Simulation summary

[DFT-LDA] trigonal YGe2SbTe5 [No. 156], zinc atom occupying an antimony lattice site, 1 out of 4 (remark: doubtful: it includes the strain energy of another functional's geometry): substitutional energy = 0.20 eV